DFT results

At the HSE06 with spin–orbit coupling level, holes in K$_2$CdPb (Cmcm, No. 63) shows a Seebeck coefficient (1e+18 cm⁻³ doping, 600 K) of -40 uV/K, a Seebeck coefficient (1e+19 cm⁻³ doping, 600 K) of 268 uV/K, a Seebeck coefficient (1e+20 cm⁻³ doping, 600 K) of 306 uV/K and a Seebeck coefficient (1e+21 cm⁻³ doping, 600 K) of 131 uV/K. According to HSE06 with spin–orbit coupling, electrons in BaZrO3 (R-3c) has a Seebeck coefficient (1e+18 cm⁻³ doping, 600 K) of -628 uV/K, a Seebeck coefficient (1e+19 cm⁻³ doping, 600 K) of -430 uV/K, a Seebeck coefficient (1e+20 cm⁻³ doping, 600 K) of -241 uV/K and a Seebeck coefficient (1e+21 cm⁻³ doping, 600 K) of -92 uV/K. According to r²SCAN with spin–orbit coupling, electrons in MgHg$_2$Se$_3$ (Imm2, No. 44) (remark: The undoped crystal's own electrons and holes change the coefficient by 10 μV/K or more up to 10¹⁸ per cm³ at 900 K, and the second set's often at heavier doping and lower temperature too. Those values hang on the gap, and on giving electrons and holes the same relaxation time. r2SCAN usually makes a gap too narrow. HSE06 gives these bands a gap of 0.88 eV) has a Seebeck coefficient (1e+18 cm⁻³ doping, 600 K) of -255 uV/K and a Seebeck coefficient (1e+19 cm⁻³ doping, 600 K) of -107 uV/K. According to r²SCAN with spin–orbit coupling, holes in sulvanite Cu3NbTe4 (P-43m) (remark: The undoped crystal's own electrons and holes change the coefficient by 10 μV/K or more up to 10¹⁸ per cm³ at 900 K, and the second set's often at heavier doping and lower temperature too. Those values hang on the gap, and on giving electrons and holes the same relaxation time. r2SCAN usually makes a gap too narrow. HSE06 gives these bands a gap of 1.41 eV) has a Seebeck coefficient (1e+18 cm⁻³ doping, 600 K) of 562 uV/K, a Seebeck coefficient (1e+19 cm⁻³ doping, 600 K) of 366 uV/K, a Seebeck coefficient (1e+20 cm⁻³ doping, 600 K) of 187 uV/K and a Seebeck coefficient (1e+21 cm⁻³ doping, 600 K) of 82 uV/K. At the r²SCAN with spin–orbit coupling level, electrons in Li$_2$UMo$_2$O$_{10}$ (P$\bar{1}$, No. 2) (remark: The electrons are so heavy that they may hop rather than move in bands, which the calculation assumes) shows a Seebeck coefficient (1e+18 cm⁻³ doping, 600 K) of -794 uV/K, a Seebeck coefficient (1e+19 cm⁻³ doping, 600 K) of -595 uV/K, a Seebeck coefficient (1e+20 cm⁻³ doping, 600 K) of -396 uV/K and a Seebeck coefficient (1e+21 cm⁻³ doping, 600 K) of -194 uV/K. At the r²SCAN with spin–orbit coupling level, electrons in ZrTi$_2$O$_6$ (Cm, No. 8) shows a Seebeck coefficient (1e+18 cm⁻³ doping, 600 K) of -728 uV/K, a Seebeck coefficient (1e+19 cm⁻³ doping, 600 K) of -530 uV/K, a Seebeck coefficient (1e+20 cm⁻³ doping, 600 K) of -333 uV/K and a Seebeck coefficient (1e+21 cm⁻³ doping, 600 K) of -144 uV/K. According to r²SCAN with spin–orbit coupling, electrons in Li$_3$VO$_4$·8H$_2$O (P1, No. 1) (remark: The electrons are so heavy that they may hop rather than move in bands, which the calculation assumes) has a Seebeck coefficient (1e+18 cm⁻³ doping, 600 K) of -826 uV/K, a Seebeck coefficient (1e+19 cm⁻³ doping, 600 K) of -627 uV/K, a Seebeck coefficient (1e+20 cm⁻³ doping, 600 K) of -429 uV/K and a Seebeck coefficient (1e+21 cm⁻³ doping, 600 K) of -226 uV/K. At the HSE06 with spin–orbit coupling level, electrons in AgInTeSe (I212121) shows a Seebeck coefficient (1e+18 cm⁻³ doping, 600 K) of -285 uV/K and a Seebeck coefficient (1e+19 cm⁻³ doping, 600 K) of -121 uV/K. According to r²SCAN with spin–orbit coupling, holes in H-type lanthanum disilicate (P$\bar{1}$, No. 2) (remark: The holes are so heavy that they may hop rather than move in bands, which the calculation assumes) has a Seebeck coefficient (1e+18 cm⁻³ doping, 600 K) of 755 uV/K, a Seebeck coefficient (1e+19 cm⁻³ doping, 600 K) of 556 uV/K, a Seebeck coefficient (1e+20 cm⁻³ doping, 600 K) of 358 uV/K and a Seebeck coefficient (1e+21 cm⁻³ doping, 600 K) of 158 uV/K. At the HSE06 with spin–orbit coupling level, holes in LaPdP (P63/mmc) shows a Seebeck coefficient (1e+18 cm⁻³ doping, 600 K) of -9 uV/K, a Seebeck coefficient (1e+19 cm⁻³ doping, 600 K) of -8 uV/K, a Seebeck coefficient (1e+20 cm⁻³ doping, 600 K) of -5 uV/K and a Seebeck coefficient (1e+21 cm⁻³ doping, 600 K) of 25 uV/K. At the HSE06 with spin–orbit coupling level, electrons in Sn$_2$TeS$_6$ (P$\bar{3}$1m, No. 162) shows a Seebeck coefficient (1e+18 cm⁻³ doping, 600 K) of -676 uV/K, a Seebeck coefficient (1e+19 cm⁻³ doping, 600 K) of -478 uV/K, a Seebeck coefficient (1e+20 cm⁻³ doping, 600 K) of -285 uV/K and a Seebeck coefficient (1e+21 cm⁻³ doping, 600 K) of -114 uV/K. At the HSE06 with spin–orbit coupling level, holes in BaSbO(BO$_3$) (Pnma, No. 62) shows a Seebeck coefficient (1e+18 cm⁻³ doping, 600 K) of 786 uV/K, a Seebeck coefficient (1e+19 cm⁻³ doping, 600 K) of 587 uV/K, a Seebeck coefficient (1e+20 cm⁻³ doping, 600 K) of 388 uV/K and a Seebeck coefficient (1e+21 cm⁻³ doping, 600 K) of 186 uV/K. At the HSE06 with spin–orbit coupling level, electrons in InAlP$_2$ (I$\bar{4}$2d, No. 122) shows a Seebeck coefficient (1e+18 cm⁻³ doping, 600 K) of -529 uV/K, a Seebeck coefficient (1e+19 cm⁻³ doping, 600 K) of -337 uV/K, a Seebeck coefficient (1e+20 cm⁻³ doping, 600 K) of -181 uV/K and a Seebeck coefficient (1e+21 cm⁻³ doping, 600 K) of -73 uV/K. According to r²SCAN with spin–orbit coupling, holes in Zn2VO3(PO4) (Cm) has a Seebeck coefficient (1e+18 cm⁻³ doping, 600 K) of 678 uV/K, a Seebeck coefficient (1e+19 cm⁻³ doping, 600 K) of 480 uV/K, a Seebeck coefficient (1e+20 cm⁻³ doping, 600 K) of 285 uV/K and a Seebeck coefficient (1e+21 cm⁻³ doping, 600 K) of 117 uV/K. At the HSE06 with spin–orbit coupling level, holes in silver orthophosphate (C2/c, No. 15) shows a Seebeck coefficient (1e+18 cm⁻³ doping, 600 K) of 699 uV/K, a Seebeck coefficient (1e+19 cm⁻³ doping, 600 K) of 501 uV/K, a Seebeck coefficient (1e+20 cm⁻³ doping, 600 K) of 304 uV/K and a Seebeck coefficient (1e+21 cm⁻³ doping, 600 K) of 120 uV/K. According to HSE06 with spin–orbit coupling, holes in CdAl4As4S (R3m) has a Seebeck coefficient (1e+18 cm⁻³ doping, 600 K) of 538 uV/K, a Seebeck coefficient (1e+19 cm⁻³ doping, 600 K) of 343 uV/K, a Seebeck coefficient (1e+20 cm⁻³ doping, 600 K) of 178 uV/K and a Seebeck coefficient (1e+21 cm⁻³ doping, 600 K) of 80 uV/K. According to r²SCAN with spin–orbit coupling, holes in Y$_3$NTe$_3$ (P2$_1$/c, No. 14) has a Seebeck coefficient (1e+18 cm⁻³ doping, 600 K) of 488 uV/K, a Seebeck coefficient (1e+19 cm⁻³ doping, 600 K) of 294 uV/K, a Seebeck coefficient (1e+20 cm⁻³ doping, 600 K) of 129 uV/K and a Seebeck coefficient (1e+21 cm⁻³ doping, 600 K) of 48 uV/K. At the r²SCAN with spin–orbit coupling level, electrons in MgSnTeO$_6$ (P321, No. 150) shows a Seebeck coefficient (1e+18 cm⁻³ doping, 600 K) of -445 uV/K, a Seebeck coefficient (1e+19 cm⁻³ doping, 600 K) of -251 uV/K and a Seebeck coefficient (1e+20 cm⁻³ doping, 600 K) of -93 uV/K. At the HSE06 with spin–orbit coupling level, electrons in AlV$_3$O$_9$ (C2/c, No. 15) (remark: The electrons are so heavy that they may hop rather than move in bands, which the calculation assumes) shows a Seebeck coefficient (1e+18 cm⁻³ doping, 600 K) of -751 uV/K, a Seebeck coefficient (1e+19 cm⁻³ doping, 600 K) of -552 uV/K, a Seebeck coefficient (1e+20 cm⁻³ doping, 600 K) of -354 uV/K and a Seebeck coefficient (1e+21 cm⁻³ doping, 600 K) of -159 uV/K. According to HSE06 with spin–orbit coupling, electrons in HgC$_4$N$_3$H$_5$Cl$_2$ (P2$_1$/m, No. 11) has a Seebeck coefficient (1e+18 cm⁻³ doping, 600 K) of -592 uV/K, a Seebeck coefficient (1e+19 cm⁻³ doping, 600 K) of -395 uV/K, a Seebeck coefficient (1e+20 cm⁻³ doping, 600 K) of -207 uV/K and a Seebeck coefficient (1e+21 cm⁻³ doping, 600 K) of -69 uV/K. At the HSE06 with spin–orbit coupling level, electrons in BaPd$_2$S$_4$ (P2$_1$/m, No. 11) shows a Seebeck coefficient (1e+18 cm⁻³ doping, 600 K) of -571 uV/K, a Seebeck coefficient (1e+19 cm⁻³ doping, 600 K) of -374 uV/K, a Seebeck coefficient (1e+20 cm⁻³ doping, 600 K) of -186 uV/K and a Seebeck coefficient (1e+21 cm⁻³ doping, 600 K) of -54 uV/K. At the HSE06 with spin–orbit coupling level, holes in BaZn(BO$_3$)F (P$\bar{6}$, No. 174) shows a Seebeck coefficient (1e+18 cm⁻³ doping, 600 K) of 793 uV/K, a Seebeck coefficient (1e+19 cm⁻³ doping, 600 K) of 595 uV/K, a Seebeck coefficient (1e+20 cm⁻³ doping, 600 K) of 398 uV/K and a Seebeck coefficient (1e+21 cm⁻³ doping, 600 K) of 213 uV/K. According to HSE06 with spin–orbit coupling, holes in CsBaPS$_4$ (Pnma, No. 62) has a Seebeck coefficient (1e+18 cm⁻³ doping, 600 K) of 678 uV/K, a Seebeck coefficient (1e+19 cm⁻³ doping, 600 K) of 480 uV/K, a Seebeck coefficient (1e+20 cm⁻³ doping, 600 K) of 282 uV/K and a Seebeck coefficient (1e+21 cm⁻³ doping, 600 K) of 92 uV/K. At the HSE06 with spin–orbit coupling level, electrons in BaAg$_2$SiSe$_4$ (I222, No. 23) shows a Seebeck coefficient (1e+18 cm⁻³ doping, 600 K) of -408 uV/K, a Seebeck coefficient (1e+19 cm⁻³ doping, 600 K) of -222 uV/K and a Seebeck coefficient (1e+20 cm⁻³ doping, 600 K) of -102 uV/K. At the r²SCAN with spin–orbit coupling level, electrons in Cu2ZrTeS2 (C2/m) (remark: The undoped crystal's own electrons and holes change the coefficient by 10 μV/K or more up to 10¹⁸ per cm³ at 300 K, up to 10¹⁹ at 600 K and up to 10²⁰ at 900 K, and the second set's often at heavier doping and lower temperature too. Those values, of which some even have their sign reversed, hang on the gap, and on giving electrons and holes the same relaxation time. r2SCAN usually makes a gap too narrow. HSE06 gives these bands a gap of 0.65 eV) shows a Seebeck coefficient (1e+18 cm⁻³ doping, 600 K) of 114 uV/K, a Seebeck coefficient (1e+19 cm⁻³ doping, 600 K) of -162 uV/K, a Seebeck coefficient (1e+20 cm⁻³ doping, 600 K) of -190 uV/K and a Seebeck coefficient (1e+21 cm⁻³ doping, 600 K) of -38 uV/K. According to r²SCAN with spin–orbit coupling, electrons in KNbF6 (P42/mcm) (remark: The electrons are so heavy that they may hop rather than move in bands, which the calculation assumes) has a Seebeck coefficient (1e+18 cm⁻³ doping, 600 K) of -875 uV/K, a Seebeck coefficient (1e+19 cm⁻³ doping, 600 K) of -677 uV/K, a Seebeck coefficient (1e+20 cm⁻³ doping, 600 K) of -478 uV/K and a Seebeck coefficient (1e+21 cm⁻³ doping, 600 K) of -277 uV/K. According to r²SCAN with spin–orbit coupling, holes in CaRhF$_5$ (C2/c, No. 15) (remark: The undoped crystal's own electrons and holes change the coefficient by 10 μV/K or more up to 10¹⁹ per cm³ at 900 K, and the second set's often at heavier doping and lower temperature too. Those values, of which some even have their sign reversed, hang on the gap, and on giving electrons and holes the same relaxation time. r2SCAN usually makes a gap too narrow. HSE06 gives these bands a gap of 3.11 eV; The holes are so heavy that they may hop rather than move in bands, which the calculation assumes) has a Seebeck coefficient (1e+18 cm⁻³ doping, 600 K) of 810 uV/K, a Seebeck coefficient (1e+19 cm⁻³ doping, 600 K) of 612 uV/K, a Seebeck coefficient (1e+20 cm⁻³ doping, 600 K) of 414 uV/K and a Seebeck coefficient (1e+21 cm⁻³ doping, 600 K) of 213 uV/K. According to HSE06 with spin–orbit coupling, electrons in stannic oxide (Pbcn, No. 60) has a Seebeck coefficient (1e+18 cm⁻³ doping, 600 K) of -394 uV/K, a Seebeck coefficient (1e+19 cm⁻³ doping, 600 K) of -204 uV/K and a Seebeck coefficient (1e+20 cm⁻³ doping, 600 K) of -66 uV/K. At the r²SCAN with spin–orbit coupling level, holes in Y$_3$In$_3$HfSe$_8$ (R$\bar{3}$m, No. 166) (remark: The undoped crystal's own electrons and holes change the coefficient by 10 μV/K or more up to 10¹⁸ per cm³ at 600 K and up to 10¹⁹ at 900 K, and the second set's often at heavier doping and lower temperature too. Those values hang on the gap, and on giving electrons and holes the same relaxation time. r2SCAN usually makes a gap too narrow. HSE06 gives these bands a gap of 0.60 eV) shows a Seebeck coefficient (1e+18 cm⁻³ doping, 600 K) of 228 uV/K, a Seebeck coefficient (1e+19 cm⁻³ doping, 600 K) of 224 uV/K and a Seebeck coefficient (1e+20 cm⁻³ doping, 600 K) of 82 uV/K. At the r²SCAN with spin–orbit coupling level, holes in CuAu-ordered Ga2AsP (P-4m2) shows a Seebeck coefficient (1e+18 cm⁻³ doping, 600 K) of 578 uV/K, a Seebeck coefficient (1e+19 cm⁻³ doping, 600 K) of 382 uV/K, a Seebeck coefficient (1e+20 cm⁻³ doping, 600 K) of 204 uV/K and a Seebeck coefficient (1e+21 cm⁻³ doping, 600 K) of 77 uV/K. At the HSE06 with spin–orbit coupling level, electrons in cubic potassium fluorosilicate (Fm$\bar{3}$m, No. 225) shows a Seebeck coefficient (1e+18 cm⁻³ doping, 600 K) of -509 uV/K, a Seebeck coefficient (1e+19 cm⁻³ doping, 600 K) of -312 uV/K and a Seebeck coefficient (1e+20 cm⁻³ doping, 600 K) of -135 uV/K. According to r²SCAN with spin–orbit coupling, electrons in Cu2CdO4 (I41/a) (remark: The undoped crystal's own electrons and holes change the coefficient by 10 μV/K or more up to 10¹⁹ per cm³ at 600 K and up to 10²⁰ at 900 K, and the second set's often at heavier doping and lower temperature too. Those values hang on the gap, and on giving electrons and holes the same relaxation time. r2SCAN usually makes a gap too narrow. HSE06 gives these bands a gap of 1.76 eV) has a Seebeck coefficient (1e+18 cm⁻³ doping, 600 K) of -399 uV/K, a Seebeck coefficient (1e+19 cm⁻³ doping, 600 K) of -487 uV/K, a Seebeck coefficient (1e+20 cm⁻³ doping, 600 K) of -303 uV/K and a Seebeck coefficient (1e+21 cm⁻³ doping, 600 K) of -117 uV/K.